[r²SCAN] Ni6GaSi (P4/mmm): N(E) within ~0.2 eV of E_F = 0.894 states/eV per atom
[PBEsol+SOC] lead monoxide, 2D sheet, under an in-plane biaxial strain of +1%: theoretical E_g^dir = 2.333 eV
[GGA-PBE] Au4InBi (R3): theoretical bandgap energy = 0.00 eV
[r²SCAN+D4] CsS2O6 (Fd-3m): ΔE_f = -0.74 eV atom⁻¹
[GGA-PBE] IrNi2Si6 (Immm): ΔE_f = -0.42 eV atom⁻¹
[PBE+D3(BJ)] WVS2Se2 (P-6m2), under uniaxial strain of +2% in the [1-100] direction: N(E) within ~0.2 eV of E_F = 0.420 states/eV per atom, spin polarization ratio near the Fermi energy = -47.10 %, highest spin moment of any atom = 0.673 μB, E(ε) − E(0) = 4.032 meV/atom, longitudinal stress in uniaxial tension (+) or compression (−) = 3.557 GPa
[PET-OMAD-S (machine-learned potential)] Pt4Au3Ag2Sn3 (P-3m1), 9 GPa: volume = 16.4 A^3/atom
[PBE+D3(BJ)] VSnSe4 (P2/m): N(E) within ~0.2 eV of E_F = 0.558 states/eV per atom, spin polarization ratio near the Fermi energy = 48.08 %, highest spin moment of any atom = 0.931 μB